Within r2SCAN+D4, a (100) film of BaSi (about 7 Å thick, with Ca for the outermost Ba) is found to have a work function of 3.6 eV. Within DFT-PBEsol, the (001) facet of nickel(II) sulfide [Fm-3m] (9.3 Å slab) is found to have a work function of 5.2 eV. The (100) facet of Sc1 Sn2 V1 [Pmn21] (4.2 Å slab) was studied in DFT (LDA), where its work function equals 4.3 eV. Within DFT-PBEsol, the (010) facet of As4 Hf1 Mo1 [Cm] (6.7 Å slab) is found to have a work function of 4.5 eV. Within rev-vdW-DF2+U, the (100) facet of Ir1 O4 Ti1 [Cmmm] (12.8 Å slab) is found to have a work function of 6.1 eV. The (111) facet of tellurium [Pm-3m] (10.9 Å slab) was studied in DFT-r2SCAN (remark: doubtful), where its work function equals 5.4 eV. Experimentally, Te (P3121) has a work function of 4.7 eV (contact potential). The (10-10) facet of Au5 Cu1 Sn6 [P-3m1] (11.4 Å slab) was studied in DFT-PBE, where its work function equals 4.3 eV. The (010) surface of MnRuP2 [Pmc21] (18.3 Å film) was studied in r2SCAN+rVV10 (remark: doubtful), where its work function equals 4.2 eV. Within DFT-PBEsol, the (001) facet of Co1 Ge2 Ir1 [P21] (14.4 Å slab) is found to have a work function of 4.7 eV. The (10-10) facet of NiAs-type vanadium phosphide (5.4 Å slab) was studied in PW91, where its work function equals 4.7 eV. P substituting for S in a sheet of WS2 (under -2% of biaxial strain in its plane, 1 in 24) was studied in revPBE (remark: doubtful), where its work function equals 5.5 eV. A 2D sheet of Pd1 S3 Se1 Ta2 Te2 was studied in DFT-PBEsol (remark: doubtful), where its work function equals 5.1 eV.